First-principles data

| crystal | symmetry | case | theory | result |
|---|---|---|---|---|
| vanadium diphosphide (VP2) | No. 12 | -0.8% uniaxial strain parallel to [001] | DFT-r2SCAN | DOS near E_F (about ±0.2 eV) 0.125 states/eV per atom; strain-induced change in total energy 0.888 meV per atom; applied uniaxial stress (σ > 0 for tension) -2.664 GPa |
| ZnAu2AlBa | No. 119 | cell parameters taken from BaMgAu2Zn | DFT-PBEsol | DOS near E_F (about ±0.2 eV) 0.522 states/eV per atom; ħω_p (directional average) 5.160 eV; basal-plane Drude plasma energy ħω_p 5.760 eV; c-axis unscreened plasma energy 3.676 eV; direction-averaged ρλ 13.78 10⁻¹⁶ Ω m²; ab-plane ρ × λ 11.44 10⁻¹⁶ Ω m² |